With MS-PBEl, we obtain for Hf₂Zr₂S₅O (space group Cm) (remark: doubtful: it includes the strain energy of another functional's geometry) an energy of mixing from HfZrS3 and HfZrO3 in the C2/m structure of 29.23 meV/atom.